crystal	system	theory	remark	thermochemical onset at 0 K [eV]
the gas-phase dissociative electron attachment e⁻ + GeMe(OMe)2 → GeMe(OMe)⁻ + OCH3	-	r²SCAN-D4//ωB97X-D3(BJ)	not checked against measurements	1.63
the gas-phase ion-pair formation e⁻ + GaF3 → GaF2⁺ + F⁻ + e⁻	-	CCSD(T)//ωB97X-D3(BJ)	not checked against measurements	11.14
gas-phase dissociative ionization e⁻ + Rh(acac)2 → Rh(acac)⁺ + acac + 2 e⁻	acac: acetylacetonato	B2GP-PLYP-D3(BJ)//ωB97X-D3(BJ)	not checked against measurements	11.07
dipolar dissociation (DD) channel e⁻ + Mg(OAc)<sub>2</sub> → [OAc]⁻ + [Mg(OAc)]⁺ + e⁻ (gas phase)	-	PBE0-D3(BJ)//ωB97X-D3(BJ)	not checked against measurements	9.09
electron-impact fragmentation of HfCl<sub>4</sub>(CO) gas into the cation HfCl<sub>3</sub>(CO)⁺ and the atomic anion Cl⁻	-	ωB97M-V//ωB97X-D3(BJ)	not checked against measurements	8.26
gas-phase dissociative electron attachment e⁻ + WOCl4(OMe2) → WOCl4⁻ + Me2O	-	B2GP-PLYP-D3(BJ)//ωB97X-D3(BJ)	not checked against measurements	-2.70
the gas-phase dissociative electron attachment e⁻ + Al(allyl) → Al + allyl⁻	-	r²SCAN-D4//ωB97X-D3(BJ)	not checked against measurements	2.22
gas-phase dissociative ionization e⁻ + MoO(OMe)2 → MoO(OMe)⁺ + OCH3 + 2 e⁻	-	CCSD(T)//ωB97X-D3(BJ)	not checked against measurements; some of this molecule's thresholds have a large triples correction; a ground state's spin is unsure	11.72
the gas-phase dissociative electron attachment e⁻ + SiMe3(acac) → SiMe3 + acac⁻	acac: acetylacetonato	B2GP-PLYP-D3(BJ)//ωB97X-D3(BJ)	not checked against measurements	1.47
the gas-phase ion-pair formation e⁻ + SiF3(SMe) → SiF3⁻ + SMe⁺ + e⁻	-	B2GP-PLYP-D3(BJ)//ωB97X-D3(BJ)	not checked against measurements	10.75
gas-phase dissociative electron attachment e⁻ + ZrCp(OH)2 → ZrCp(OH) + OH⁻	-	B2GP-PLYP-D3(BJ)//ωB97X-D3(BJ)	not checked against measurements	3.74
gas-phase dissociative electron attachment e⁻ + Zn(dmae)2 → Zn(dmae) + dmae⁻	dmae: 2-dimethylaminoethoxo	r²SCAN-D4//ωB97X-D3(BJ)	not checked against measurements	2.35
gas-phase dissociative ionization e⁻ + GeMe3(NH2) → GeMe2(NH2) + CH3⁺ + 2 e⁻	-	r²SCAN-D4//ωB97X-D3(BJ)	not checked against measurements	13.17
dissociative electron attachment to gas-phase TeOBr yielding TeO⁻ + Br	-	B2GP-PLYP-D3(BJ)//ωB97X-D3(BJ)	not checked against measurements	0.40
the gas-phase dissociative ionization e⁻ + Cu(acac) → Cu + acac⁺ (rearranged) + 2 e⁻	acac: acetylacetonato	PBE0-D3(BJ)//ωB97X-D3(BJ)	not checked against measurements	11.60
gas-phase EI fragmentation Ag(C<sub>2</sub>H<sub>4</sub>) + e⁻ → [C<sub>2</sub>H<sub>4</sub>]⁺ + Ag + 2e⁻	-	B2GP-PLYP-D3(BJ)//ωB97X-D3(BJ)	not checked against measurements	10.40
gas-phase dissociative ionization e⁻ + AsMe2Ph → AsMe2⁺ + Ph + 2 e⁻	-	PBE0-D3(BJ)//ωB97X-D3(BJ)	not checked against measurements	10.99
dissociative electron capture by gaseous GeOI to give GeI + O⁻	-	r²SCAN-D4//ωB97X-D3(BJ)	not checked against measurements	2.89
F⁺ fragment ion production via e⁻ + FeF<sub>2</sub>(CO)<sub>3</sub> → FeF(CO)<sub>3</sub> + F⁺ + 2e⁻ in the gas phase	-	PBE0-D3(BJ)//ωB97X-D3(BJ)	not checked against measurements; a ground state's spin is unsure	21.16
gas-phase dissociative ionization e⁻ + Si(OH)(OEt)2 → Si(OEt)2⁺ + OH + 2 e⁻	-	PBE0-D3(BJ)//ωB97X-D3(BJ)	not checked against measurements	11.55
gas-phase ion-pair formation e⁻ + SiCl(NHMe) → SiCl⁻ + NHMe⁺ (rearranged) + e⁻	-	r²SCAN-D4//ωB97X-D3(BJ)	not checked against measurements	8.90
dipolar dissociation (DD) channel e⁻ + IrO(OH)<sub>2</sub> → [OH]⁻ + [IrO(OH)]⁺ + e⁻ (gas phase)	-	B2GP-PLYP-D3(BJ)//ωB97X-D3(BJ)	not checked against measurements	10.78
electron-impact fragmentation of SiF(OH)<sub>3</sub> gas into the cation Si(OH)<sub>3</sub>⁺ and the atomic anion F⁻	-	CCSD(T)//ωB97X-D3(BJ)	not checked against measurements	10.46
the gas-phase dissociative ionization e⁻ + LaCl2I → LaClI⁺ + Cl + 2 e⁻	-	PBE0-D3(BJ)//ωB97X-D3(BJ)	not checked against measurements	11.17
gas-phase DEA pathway from Zr(OH)<sub>3</sub> to the fragment anion OH⁻ and its neutral counterpart Zr(OH)<sub>2</sub>	-	r²SCAN-D4//ωB97X-D3(BJ)	not checked against measurements; a ground state's spin is unsure	3.97
electron-impact fragmentation of MoOF<sub>4</sub> gas into the cation MoF<sub>4</sub>⁺ and the atomic anion O⁻	-	ωB97M-V//ωB97X-D3(BJ)	not checked against measurements; unsure, as CCSD(T) disagrees	13.66
dissociative electron capture by gaseous YCl<sub>3</sub>(C<sub>2</sub>H<sub>4</sub>) to give YCl<sub>2</sub>(C<sub>2</sub>H<sub>4</sub>) + Cl⁻	-	CCSD(T)//ωB97X-D3(BJ)	not checked against measurements	1.39
gas-phase dissociative ionization e⁻ + BF3(thf) → BF3 + THF⁺ + 2 e⁻	thf: tetrahydrofuran	ωB97M-V//ωB97X-D3(BJ)	not checked against measurements	9.96
electron-induced ion-pair dissociation of gaseous RhH(CO)<sub>2</sub> into CO⁺ and RhH(CO)⁻	-	B2GP-PLYP-D3(BJ)//ωB97X-D3(BJ)	not checked against measurements	14.39
gas-phase dissociative electron attachment e⁻ + AlMe2(OEt) → AlMe(OEt) + CH3⁻	-	B2GP-PLYP-D3(BJ)//ωB97X-D3(BJ)	not checked against measurements	3.49
the gas-phase dissociative electron attachment e⁻ + GaCl2(Me-amd) → GaCl2⁻ + Me-amd	Me-amd: N,N'-dimethylacetamidinato	PBE0-D3(BJ)//ωB97X-D3(BJ)	not checked against measurements	1.03
gas-phase dissociative electron attachment e⁻ + SnMe3(NMe2) → SnMe3 + NMe2⁻	-	B2GP-PLYP-D3(BJ)//ωB97X-D3(BJ)	not checked against measurements	2.29